| Formula | Functional | Remark | Result |
|---|---|---|---|
| a-N$_{52}$B$_{29}$Si$_{19}$ (3.108 g/cm3) | r2SCAN with HSE06's shift | a learned potential made the glass; this method failed a lab check: refractive index | optical constant n at 633 nm 2.245 |
| a-La$_{0.8}$Hf$_{0.2}$O$_{0.73}$N$_{0.58}$ | r2SCAN with HSE06's shift | a learned potential made the glass | calculated optical band gap E$_{g}$ from the Tauc plot 2.94 eV; optical constant n at 633 nm 2.424 |
| amorphous Zn52Ge28W20 oxide | r2SCAN with HSE06's shift | a learned potential made the glass | calculated optical band gap E$_{g}$ from the Tauc plot 4.11 eV; optical constant n at 633 nm 1.907 |
| a-Ga$_{10}$Ge$_{11.5}$As$_{24}$Te$_{34.9}$Se$_{19.6}$ (at.%) | a learned potential | - | volumetric mass density 4.955 g/cm^3; atomic density 31.98 atoms/nm³; average coordination number 2.789 |
| Ti$_{70}$Ca$_{30}$ amorphous alloy | DFT-r2SCAN | a learned potential made the glass | volumetric mass density 3.116 g/cm^3; average coordination number 11.9; mean bond distance 3.184 Å; formation energy 0.228 eV per atom |
| a-Si$_{0.55}$B$_{0.45}$O$_{1.52}$N$_{0.17}$ | r2SCAN with HSE06's shift | a learned potential made the glass | calculated optical band gap E$_{g}$ from the Tauc plot 6.03 eV; optical constant n at 633 nm 1.512 |
| amorphous Ge5Te61Se34 | r2SCAN+rVV10 | a learned potential made the glass | volumetric mass density 5.298 g/cm^3; Young's modulus E 16.8 GPa; average coordination number 2.25; mean bond distance 2.654 Å; formation energy 0.0645 eV per atom |
| amorphous Nb50Ta45Hf5 oxide | r2SCAN with HSE06's shift | a learned potential made the glass | calculated optical band gap E$_{g}$ from the Tauc plot 4.32 eV; optical constant n at 633 nm 2.089 |
| a-SiO$_{2}$–La$_{2}$O$_{3}$–TiO$_{2}$ (65 mol% SiO$_{2}$, 25 mol% La$_{2}$O$_{3}$, 10 mol% TiO$_{2}$) | r2SCAN with HSE06's shift | a learned potential made the glass | calculated optical band gap E$_{g}$ from the Tauc plot 4.81 eV; optical constant n at 633 nm 1.810 |
| a-Si$_{0.65}$Ca$_{0.35}$O$_{0.66}$N$_{0.66}$ | r2SCAN with HSE06's shift | a learned potential made the glass | calculated optical band gap E$_{g}$ from the Tauc plot 4.88 eV; optical constant n at 633 nm 1.834 |
| amorphous Hf78Si22 oxynitride with 50% N | DFT-r2SCAN | a learned potential made the glass | ε$_{s}$ 19.6 |
| a-SnO$_{2}$–ZnO–MgO–Al$_{2}$O$_{3}$ (52.9 mol% SnO$_{2}$, 23.3 mol% ZnO, 18 mol% MgO, 5.8 mol% Al$_{2}$O$_{3}$) | DFT-r2SCAN | a learned potential made the glass | ε$_{s}$ 13.0 |
| a-SiO$_{2}$–Al$_{2}$O$_{3}$–Y$_{2}$O$_{3}$ (74.2 mol% SiO$_{2}$, 18.2 mol% Al$_{2}$O$_{3}$, 7.5 mol% Y$_{2}$O$_{3}$) | a learned potential | - | volumetric mass density 2.693 g/cm^3; atomic density 71.04 atoms/nm³; mean coordination of the cations 4.352 |
| a-S$_{70}$Ge$_{30}$ | DFT-HSE06 | a learned potential made the glass | calculated bandgap energy with band tails omitted 3.21 eV |
| a-Nb$_{2}$O$_{5}$–La$_{2}$O$_{3}$–HfO$_{2}$ (47.2 mol% Nb$_{2}$O$_{5}$, 41.5 mol% La$_{2}$O$_{3}$, 11.3 mol% HfO$_{2}$) | DFT-r2SCAN | a learned potential made the glass | ε$_{s}$ 23.2 |
| amorphous Ge20Te50Se25S5 | r2SCAN with HSE06's shift | a learned potential made the glass | optical constant n at 1550 nm 3.412 |
| a-Ge$_{14}$Se$_{58}$S$_{28}$ (at.%) | r2SCAN+rVV10 | a learned potential made the glass | volumetric mass density 3.621 g/cm^3; Young's modulus E 11.7 GPa; average coordination number 2.28; mean bond distance 2.299 Å; formation energy -0.0425 eV per atom |
| amorphous Si64Al36 oxynitride with 14% N | r2SCAN+rVV10 | a learned potential made the glass | volumetric mass density 2.633 g/cm^3; Young's modulus E 112 GPa; average cation coordination 4.10; mean bond distance 1.703 Å; formation energy -2.70 eV per atom |
| amorphous Sb8Ge5S50Te37 | r2SCAN+rVV10 | a learned potential made the glass | volumetric mass density 4.201 g/cm^3; Young's modulus E 17.4 GPa; average coordination number 2.26; mean bond distance 2.469 Å; formation energy 0.00547 eV per atom |
| a-Ge$_{37}$As$_{6}$Te$_{20}$Se$_{37}$ (at.%) | r2SCAN+rVV10 | a learned potential made the glass | volumetric mass density 4.830 g/cm^3; Young's modulus E 22.3 GPa; average coordination number 2.80; mean bond distance 2.500 Å; formation energy -0.0768 eV per atom |
| a-Si$_{9}$Sb$_{60}$S$_{31}$ (at.%) | r2SCAN+rVV10 | a learned potential made the glass | volumetric mass density 4.749 g/cm^3; Young's modulus E 25.2 GPa; average coordination number 2.85; mean bond distance 2.644 Å; formation energy -0.138 eV per atom |
| amorphous Zn49Si30In11W10 oxide | DFT-r2SCAN | a learned potential made the glass | ε$_{s}$ 9.72 |
| amorphous Zr65Ti22Ta13 oxide | r2SCAN+rVV10 | a learned potential made the glass | volumetric mass density 5.596 g/cm^3; Young's modulus E 132 GPa; average cation coordination 6.29; mean bond distance 2.077 Å; formation energy -3.50 eV per atom |
| a-SiO$_{2}$–K$_{2}$O–P$_{2}$O$_{5}$ (77.3 mol% SiO$_{2}$, 18.4 mol% K$_{2}$O, 4.3 mol% P$_{2}$O$_{5}$) | r2SCAN+rVV10 | a learned potential made the glass | volumetric mass density 2.237 g/cm^3; Young's modulus E 39.8 GPa; average cation coordination 4.69; mean bond distance 2.112 Å; formation energy -2.80 eV per atom |